When oxygen vacancy in low-density amorphous InGaZnO$_4$ (5.53 g/cm³) (168-atom sample no. 6) is calculated with DD-PBE0 (remark: a learned potential made the glass; not checked against measurements; corrected for the glass's own relaxation), the transition level below conduction band (+2/0, between each charge's most stable site) is 0.56 eV.
When the O-site N dopant in amorphous InGaZnO (In/Ga/Zn = 1/3/2) (at an O site originally bonded to Ga at 1.85 Å, In at 2.06 Å, In at 2.12 Å, Zn at 2.47 Å) is calculated with HSE06 (relaxed in HSE06) (remark: a learned potential made the glass; not checked against measurements, and a related check on crystals missed; one site in one model), the transition level below conduction band (+1/0) is 1.74 eV, the transition level below conduction band (0/-1) is 1.05 eV, the transition level above valence band (+1/-1) is 1.60 eV, the transition level above valence band (+1/0) is 1.26 eV and the transition level above valence band (0/-1) is 1.95 eV.
We ran HISS on the O-site N dopant in amorphous InGaZnO (In/Ga/Zn = 4/1/1) (at an O site originally bonded to Ga at 2.00 Å, Zn at 2.07 Å, In at 2.27 Å, In at 2.30 Å) (remark: a learned potential made the glass; not checked against measurements, and a related check on crystals missed; one site in one model) and found that its transition level below conduction band (+1/-1) is 0.58 eV and its transition level above valence band (+1/-1) is 2.68 eV.
When a-In-Ga-Zn-O (In:Ga:Zn = 4:2:3) containing an O_i defect (at a site where it rests at charge 0 as a peroxide ion, with O bonded to Ga at 1.96 Å, Zn at 2.07 Å, and O bonded to Zn at 2.19 Å, In at 2.29 Å, In at 2.37 Å) is calculated with r²SCAN (remark: a learned potential made the glass; not checked against measurements, and a related check on crystals missed; a single hole may be bound too weakly; one site in one model), the transition level below conduction band (0/-1) is 0.18 eV, the transition level below conduction band (-1/-2) is 0.54 eV, the transition level above valence band (0/-1) is 0.99 eV and the transition level above valence band (-1/-2) is 0.63 eV.
We ran r²SCAN on the O-site N dopant in amorphous InGaZnO (In/Ga/Zn = 2/1/3) (at an O site originally bonded to In at 2.10 Å, In at 2.10 Å, Zn at 2.17 Å, In at 2.26 Å) (remark: a learned potential made the glass; not checked against measurements, and a related check on crystals missed; the RPA puts such levels lower in energy; one site in one model) and found that its transition level below conduction band (+1/-1) is 0.34 eV.
We ran r²SCAN on an O vacancy in amorphous In-Ga-Zn oxide (In:Ga:Zn = 3:1:1) (168-atom sample no. 7) (remark: a learned potential made the glass; not checked against measurements; the RPA puts such levels lower in energy) and found that its transition level below conduction band (+2/0, between each charge's most stable site) is -0.49 eV.
When F on O's site in amorphous In-Ga-Zn oxide (In:Ga:Zn = 2:1:1) (at an O site originally bonded to Ga at 1.84 Å, Zn at 1.86 Å, In at 2.14 Å) is calculated with HSE06 (relaxed in HSE06) (remark: a learned potential made the glass; not checked against measurements; one site in one model; includes a lasting rearrangement of the glass), the transition level below conduction band (+1/-1) is -0.86 eV.
We ran DD-PBE0 on a-In-Ga-Zn-O (In:Ga:Zn = 2:1:2) containing an H_i defect (161-atom sample no. 1) (remark: a learned potential made the glass; not checked against measurements) and found that its transition level below conduction band (+1/-1, between each charge's most stable site, counting only the hydride at -1) is -0.72 eV and its transition level below conduction band (+1/-1, between each charge's most stable site) is -0.38 eV.
When substitutional N on the B site (N_B) in freestanding monolayer h-BN is calculated with r²SCAN+rVV10 + SOC (remark: the conduction band edge is a weakly bound state; such values missed their lab check), the transition level below conduction band (+1/0) is 4.43 eV and the transition level below conduction band (0/-1) is 0.20 eV.
We ran r²SCAN on interstitial H in amorphous In-Zn oxide (In:Zn = 2:1) (mean over samples) (remark: a learned potential made the glass; not checked against measurements; the RPA puts such levels lower in energy; some of its traps are shallow in r2SCAN, and may ionise in a larger cell) and found that its transition level below conduction band (+1/-1, between each charge's most stable site) is -1.04 eV.
When self-trapped holes (peroxide, charge state +2) in amorphous In-Ga-O (In:Ga = 1:2) (on atoms within a few Å of an O site at the top of the valence band, originally bonded to Ga at 1.87 Å, In at 2.02 Å, In at 2.05 Å) is calculated with r²SCAN (remark: a learned potential made the glass; not checked against measurements, and a related check on crystals missed; one site in one model), the transition level below conduction band (+2/0) is 1.32 eV and the transition level above valence band (+2/0) is 0.40 eV.
We ran HISS on interstitial O in amorphous In-Ga-Zn oxide (In:Ga:Zn = 1:4:1) (at a site where it rests at charge 0 as a peroxide ion, with O bonded to Ga at 1.84 Å, Zn at 2.04 Å, and O bonded to In at 2.22 Å, Ga at 2.28 Å) (remark: a learned potential made the glass; not checked against measurements, and a related check on crystals missed; a single hole may be bound too weakly; one site in one model; includes a lasting rearrangement of the glass; a lower form of another sort isn't counted) and found that its transition level below conduction band (0/-1) is 1.23 eV, its transition level below conduction band (-1/-2) is 2.73 eV, its transition level above valence band (0/-1) is 2.47 eV and its transition level above valence band (-1/-2) is 0.97 eV.
We ran HISS on N on O's site in amorphous Ga-Zn oxide (Ga:Zn = 1:1) (at an O site originally bonded to Ga at 1.88 Å, Ga at 1.88 Å, Ga at 1.97 Å) (remark: a learned potential made the glass; not checked against measurements, and a related check on crystals missed; a single hole may be bound too weakly; one site in one model) and found that its transition level below conduction band (+1/0) is 2.27 eV, its transition level below conduction band (0/-1) is 1.64 eV, its transition level above valence band (+1/0) is 1.83 eV and its transition level above valence band (0/-1) is 2.45 eV.
We ran r²SCAN on a-In-Ga-Zn-O (In:Ga:Zn = 1:2:1) containing an O_i defect (at a site where it rests at charge 0 as a peroxide ion, with O bonded to Ga at 1.93 Å, Zn at 2.11 Å, and O bonded to Ga at 1.93 Å, In at 2.23 Å) (remark: a learned potential made the glass; not checked against measurements, and a related check on crystals missed; a single hole may be bound too weakly; one site in one model) and found that its transition level below conduction band (0/-1) is 0.93 eV, its transition level below conduction band (-1/-2) is 0.93 eV, its transition level above valence band (0/-1) is 0.70 eV and its transition level above valence band (-1/-2) is 0.70 eV.
When oxygen vacancy in amorphous In–Ga–O (In:Ga = 3:1) (180-atom sample no. 1) is calculated with HISS (remark: a learned potential made the glass; not checked against measurements; corrected for the glass's own relaxation), the transition level below conduction band (+2/0, between each charge's most stable site) is -0.10 eV.
We ran HISS on self-trapped holes (a peroxide at charge +2) in amorphous In-Ga-Zn oxide (In:Ga:Zn = 10:1:1) (on atoms within a few Å of an O site at the top of the valence band, originally bonded to Ga at 1.89 Å, In at 2.10 Å, In at 2.25 Å, In at 2.38 Å) (remark: a learned potential made the glass; not checked against measurements, and a related check on crystals missed; a single hole may be bound too weakly; one site in one model; includes a lasting rearrangement of the glass) and found that its transition level below conduction band (+2/+1) is 1.27 eV and its transition level above valence band (+2/+1) is 1.78 eV.
We ran HSE06 (relaxed in HSE06) on substitutional F on the O site in amorphous In-Ga-O (In:Ga = 2:1) (at an O site originally bonded to Ga at 1.85 Å, Ga at 1.87 Å, In at 2.30 Å) (remark: a learned potential made the glass; not checked against measurements; one site in one model; may include the glass's own relaxation; the glass itself moved as HSE06 relaxed it) and found that its transition level below conduction band (+1/-1) is -1.22 eV.